According to DFT (r2SCAN), BaSr3Pd8 (R3m) has a Ba-site Vzz of 0.27 ×10²¹ V/m², an electric field gradient asymmetry η at the barium nucleus of 0.00, a magnitude of e²qQ/h at the Ba site of 1.52 MHz and a highest zero-field quadrupole resonance frequency of the Ba nuclei of 0.762 MHz.

According to r²SCAN+rVV10, monoclinic ordered Ba0.5Sr0.5Bi2 (Pm) has an absorptive part of the interband relative permittivity at 3 eV of 12 and an absorptive part of the interband relative permittivity at 5 eV of 5.5.